Eliashberg theory (on r²SCAN's linear response, with PBEsol's spin-orbit correction) run on Ba2LaAu2Zn (space group P4/mmm), spin-orbit: if heavy finished: r2SCAN superconducting coherence length in the clean limit, including any spin-orbit correction = 250 nm, spread of the SC gap Δ(k) over the FS (r2SCAN, incl. any SOC correction) = 36 %, twice the first moment of the Eliashberg function α²F(ω) = 45 meV²